Computed values

Q: What does PET-OMat-S (machine-learned potential) give for ZrNiIr (space group Imma, orthorhombic)?
A: The Debye temperature Θ<sub>D</sub> from the average sound velocity is 353.9 K.

Task: estimate the r²SCAN result for ScPb<sub>2</sub> (space group P2<sub>1</sub>/m, monoclinic).
Answer: Debye temperature Θ<sub>D</sub> from the average sound velocity 184.0 K

Q: What does PBEsol give for CaIrGaAl (space group C2/m, monoclinic)?
A: The Debye temperature Θ<sub>D</sub> from the average sound velocity is 280.7 K.

Q: What does MACE-MPA-0 (machine-learned potential) give for Mg<sub>2</sub>Au<sub>3</sub>AgHg<sub>3</sub> (space group Cm, monoclinic)?
A: The Debye temperature Θ<sub>D</sub> from the average sound velocity is 125.5 K.

Q: What does PBEsol give for TaPt (space group P4/mmm, tetragonal)?
A: The Debye temperature Θ<sub>D</sub> from the average sound velocity is 339.9 K.

Q: What does PBEsol give for La8SbAs4S3 (space group R-3m)?
A: The Debye temperature Θ<sub>D</sub> from the average sound velocity is 287.5 K.

Q: What does PBEsol give for Y5TeSe5 (space group C2/m)?
A: The Debye temperature Θ<sub>D</sub> from the average sound velocity is 286.8 K.

Q: What does rigid-ion Morse (force field) give for MgZnSiO4 (space group Imma)?
A: The Debye temperature Θ<sub>D</sub> from the average sound velocity is 637.6 K.

Task: estimate the PBEsol result for TeSeO<sub>4</sub> (space group C222<sub>1</sub>, orthorhombic).
Answer: Debye temperature Θ<sub>D</sub> from the average sound velocity 268.5 K

Task: estimate the PET-OMat-S (machine-learned potential) result for Ga<sub>5</sub>AlP<sub>4</sub>As<sub>2</sub> (space group Cm, monoclinic).
Answer: Debye temperature Θ<sub>D</sub> from the average sound velocity 389.1 K

Task: estimate the PBEsol result for YZrSe<sub>3</sub> (space group P2<sub>1</sub>/m, monoclinic).
Answer: Debye temperature Θ<sub>D</sub> from the average sound velocity 294.0 K

Q: What does PBEsol give for Nb<sub>2</sub>Pt<sub>3</sub> (space group Immm, orthorhombic)?
A: The Debye temperature Θ<sub>D</sub> from the average sound velocity is 355.2 K.

Q: What does MACE-MPA-0 (machine-learned potential) give for Ru<sub>2</sub>Ni<sub>3</sub>Al<sub>3</sub>Si<sub>2</sub> (space group Amm2, orthorhombic)?
A: The Debye temperature Θ<sub>D</sub> from the average sound velocity is 498.6 K.

Q: What does PBEsol give for Sr<sub>4</sub>Ca<sub>3</sub>Au<sub>2</sub> (space group C2/m, monoclinic)?
A: The Debye temperature Θ<sub>D</sub> from the average sound velocity is 135.2 K.

Task: estimate the LDA result for HgIn<sub>2</sub>PbBr<sub>4</sub> (space group C2/m, monoclinic) (remark: doubtful: it relaxed to a cell whose proportions differ from the given one's by over 8%).
Answer: Debye temperature Θ<sub>D</sub> from the average sound velocity 131.1 K

Q: What does PBEsol give for IrInO<sub>4</sub> (space group P2/c, monoclinic)?
A: The Debye temperature Θ<sub>D</sub> from the average sound velocity is 405.4 K.

Q: What does r²SCAN give for RbGeH3 (space group P21/m)?
A: The Debye temperature Θ<sub>D</sub> from the average sound velocity is 196.0 K.

Q: What does PBEsol give for Sc<sub>2</sub>RhPd (space group P4/mmm, tetragonal)?
A: The Debye temperature Θ<sub>D</sub> from the average sound velocity is 322.1 K.

Q: What does PBEsol give for RuNi<sub>4</sub>Al<sub>5</sub> (space group C2/m, monoclinic)?
A: The Debye temperature Θ<sub>D</sub> from the average sound velocity is 492.6 K.

Q: What does PBEsol give for RbTlI2 (space group R-3m) (remark: doubtful: it relaxed to a cell whose proportions differ from the given one's by over 8%)?
A: The Debye temperature Θ<sub>D</sub> from the average sound velocity is 102.0 K.

Q: What does PBEsol give for CaZn<sub>2</sub>Al<sub>2</sub> (space group I4/mmm, tetragonal) (remark: doubtful: it relaxed to a cell whose proportions differ from the given one's by over 8%)?
A: The Debye temperature Θ<sub>D</sub> from the average sound velocity is 401.9 K.

Task: estimate the MACE-MPA-0 (machine-learned potential) result for Ga<sub>2</sub>PAs (space group Pmc2<sub>1</sub>, orthorhombic).
Answer: Debye temperature Θ<sub>D</sub> from the average sound velocity 346.8 K

Task: estimate the PBEsol result for Sc<sub>5</sub>Fe (space group C2/m, monoclinic).
Answer: Debye temperature Θ<sub>D</sub> from the average sound velocity 363.9 K

Task: estimate the PBEsol result for TiTaNbMo<sub>6</sub> (space group Fmm2, orthorhombic).
Answer: Debye temperature Θ<sub>D</sub> from the average sound velocity 393.5 K

Task: estimate the r²SCAN result for YCuHf<sub>2</sub>N<sub>4</sub> (space group Cmcm, orthorhombic).
Answer: Debye temperature Θ<sub>D</sub> from the average sound velocity 527.5 K

Task: estimate the PET-OMat-S (machine-learned potential) result for SrCa<sub>3</sub>Au<sub>2</sub>Zn<sub>6</sub> (space group Pm, monoclinic).
Answer: Debye temperature Θ<sub>D</sub> from the average sound velocity 202.4 K

Task: estimate the r²SCAN result for Hf<sub>3</sub>TiZr<sub>4</sub>O<sub>4</sub> (space group P3m1, trigonal).
Answer: Debye temperature Θ<sub>D</sub> from the average sound velocity 453.3 K

Q: What does r²SCAN give for TaAu5 (space group Amm2)?
A: The Debye temperature Θ<sub>D</sub> from the average sound velocity is 177.7 K.

Q: What does PBEsol give for PdNi<sub>3</sub>B<sub>2</sub> (space group Fmm2, orthorhombic)?
A: The Debye temperature Θ<sub>D</sub> from the average sound velocity is 483.1 K.

Q: What does r²SCAN give for NbW2Pt2Si6 (space group Cm)?
A: The Debye temperature Θ<sub>D</sub> from the average sound velocity is 358.1 K.

Q: What does r²SCAN give for Y<sub>3</sub>C (space group Immm, orthorhombic)?
A: The Debye temperature Θ<sub>D</sub> from the average sound velocity is 319.7 K.

Task: estimate the SevenNet-0 (machine-learned potential) result for Ag<sub>3</sub>LaGa<sub>2</sub>O<sub>6</sub> (space group C2/m, monoclinic).
Answer: Debye temperature Θ<sub>D</sub> from the average sound velocity 307.9 K